DFT (r2SCAN) predicts that the (10-10) surface of Mg5Cu in P-62m (9.2 Å film) has a density of states within about 0.2 eV of the Fermi level of 0.377 states/eV per atom.

DFT (r2SCAN) predicts that the (100) surface of Co2Pt2Ni5 in C2/m, no. 12 (10.2 Å thick) has a density of states within about 0.2 eV of the Fermi level of 0.971 states/eV per atom, a spin polarisation near the Fermi level of -72.99 % and a largest spin moment on one atom of 2.198 μB.